diffusion of the Ru self-interstitial along the Σ7 (321)[-111] symmetric tilt grain boundary in CsCl-type RuAl | r²SCAN (remark: not checked against measurements) | point-defect segregation energy from bulk RuAl (negative if exothermic) -3.26 eV